Simulation summary

| crystal | case | method | remark | result |
|---|---|---|---|---|
| gas-phase reaction TiCp2Et2 → TiCp2Et + Et | - | PBE0-D3(BJ) | - | ΔH_diss(298 K) of the bond 146.3 kJ/mol; entropy of reaction at 298 K and 1 bar 221 J/(mol K) |
| gaseous PH2(tBu) | name: (tert-butyl)phosphine | ωB97X-D3(BJ) | - | P–H distance (center to ligand) 1.421 Å; P–C distance (center to ligand) 1.865 Å; C–P–H angle 98 deg; H–P–H interatomic angle 94 deg |
| fluorinated bixbyite In2O3(111) surface with 3.4 bridging F/nm² | etch step *InF + HCl(g) → *InF-Cl + H (on 1 O) (HCl splitting its H-Cl bond), at a site with one In that starts bonded to O at 2.15, O at 2.16, O at 2.20, O at 2.25, O at 2.27 and F at 2.28 Å, 1.78 nm² cell | rev-vdW-DF2//r2SCAN+rVV10 | not checked against measurements; other bonds change too; the product isn't quite the equation's | product energy relative to the separated reactants -1.20 eV |
| gaseous GaCl2(OtBu) | name: (tert-butoxo)dichlorogallium | r2SCAN-D4//ωB97X-D3(BJ) | not checked against measurements | first vertical ionization energy 9.89 eV; first adiabatic ionization energy 9.22 eV; E(neutral) − E(anion) with both at the neutral equilibrium geometry 0.20 eV; adiabatic electron affinity (EA_a) 1.58 eV; E(neutral) − E(anion) at the anion's equilibrium geometry 3.04 eV |
| aqueous [Ru(C3H4N2)(OH)(H2O)4]⁺ | octahedral, singlet, ligand bound by 1 ring N, protonated at ring N; ligand, in any protonation state: imidazole | B3LYP-D4/C-PCM with no outer waters | - | highest harmonic vibrational frequency 3815 cm-1 |
| formation of AlH* and N(CH3)3* from AlH(N(CH3)3)* on the (110)-oriented Mo surface | - | optB88-vdW//rev-vdW-DF2 | the same calculation in rev-vdW-DF2 missed its lab check | forward activation barrier from the adsorbed reactant 1.21 eV |
| Si(100)-(2×1), with one H on each dimer atom | Cl atom (bonded to Si of the surface) of the adsorbed product of the step Si-H* + MoCl5 → Si-Cl* + MoHCl4, coverage 0.85 per nm² | r2SCAN on r2SCAN+rVV10 geometries | the product may have lower forms | net Bader charge of the chlorine atom in the ground state -0.77 e; Bader atomic charge q(Cl) in the core-hole final state, hole charge counted -0.02 e; core-hole-induced increase in the adsorbate's Bader electron count (overestimates CT) 0.26 |
| wz-GaN:Ca,Nb with 16.7% Ca and 8.33% Nb as percentages of all cation sites | σ = 0, monodomain, single SQS configuration, Ga36Ca8Nb4N48 | DFT-LDA | the same calculation in r2SCAN+rVV10 missed its lab check | piezoelectric modulus d33 7.7 pm/V; piezoelectric modulus d31 -3.4 pm/V; piezoelectric modulus d15 -5.1 pm/V; d33,f (clamped film, along c) 4.75 pm/V |